interfacial Ru in the Cu(111)/N-TiN(111) coincidence interface (N-terminated TiN), interfacial solute density of one atom per 0.66 nm², 4:3 surface cells in coincidence at 30°, TiN side strained by -2.4% and -2.4% by PBEsol (remark: not checked against measurements; an idealized interface, with no sites tried inside the TiN; the two sides sheared, so it depends on the coverage) → minimum segregation energy over all sites, relative to a substitutional site in bulk Cu (negative if bound) -0.20 eV
Cl segregated at the Σ3 (112)[1-10] symmetric tilt grain boundary in fcc Cu, area per solute atom of 0.63 nm² by r²SCAN (remark: this method missed its lab check) → minimum segregation energy over all sites, relative to a substitutional site in bulk Cu (negative if bound) -0.67 eV
Sn at the coincidence interface of Cu(111) with Ta-terminated WC-type TaN(0001), one solute atom per 0.66 nm², matched at 4:3 surface cells, rotated by 30°, TaN strained by -0.6% and -0.6% by PBEsol (remark: not checked against measurements; an idealized interface, with no sites tried inside the TaN) → minimum segregation energy over all sites, relative to a substitutional site in bulk Cu (negative if bound) -0.07 eV